tetragonal MgTaRh2 (space group P4/mmm, tetragonal), point defect W_Ta, 1 in every 8 substituted by GGA-PBEsol => substitutional energy 0.46 eV
orthorhombic Ga5As3Se3 (space group Pmm2, orthorhombic), point defect Sn_Ga (next to 3 As and 1 Se), 1 in every 30 substituted by GGA-PBEsol (remark: doubtful) => substitutional energy 1.34 eV